Computed values

We ran PBE on B2 YRh in Pm-3m and found that its density of states within about 0.2 eV of the Fermi energy is 0.544 states/eV per atom and its Fermi velocity averaged over the Fermi surface is 4.858 10⁵ m/s. We ran PBEsol on NbVCN in P3m1, No. 156 and found that its density of states within about 0.2 eV of the Fermi energy is 0.502 states/eV per atom, its Fermi velocity averaged over the Fermi surface is 3.607 10⁵ m/s, its G_H is 154.6 GPa, its Hill Young's modulus E_H is 399.7 GPa, its C11 is 575.0 GPa and its C12 is 198.1 GPa. When HfRh3 in Pm-3m is calculated with PBE+SOC, the density of states within about 0.2 eV of the Fermi energy is 0.858 states/eV per atom and the Fermi velocity averaged over the Fermi surface is 4.335 10⁵ m/s. We ran WC on zinc-blende SnGe and found that its density of states within about 0.2 eV of the Fermi energy is 0.048 states/eV per atom.